Simulation summary

Compound  Space group  Theory  Elastic shear modulus [GPa]  Tensile modulus [GPa]
Si3As4  I-42m  r²SCAN+rVV10  45  109
La2Si2O  Pmmn  r²SCAN  37  93
Bi2Se2S  P-3m1  r²SCAN  13  33
ScNb3O6  P6322  r²SCAN  115  286
ErGa3  Pm-3m  r²SCAN  41  104
NiPtO3  C2/m  r²SCAN+U  70  185
LiAgCdSnSe4  Pc  r²SCAN  13  35
Cu3In2CmO6  C2/m  r²SCAN+U  32  90
CaCdF4  I41/amd  r²SCAN  39  103
Al4As2S3  Imm2  r²SCAN+rVV10  29  72
V2O5  P21/c  r²SCAN+U  25  59
KNbTe2  P21/m  r²SCAN+rVV10  24  60
Ti5W3C8  R-3m  r²SCAN  219  533
Sr2Bi4Ti5O18  Aea2  r²SCAN+rVV10  66  163
Cr2ZrVO6  P-31c  r²SCAN  107  276
SbTe3  Im-3m  r²SCAN+rVV10  11  32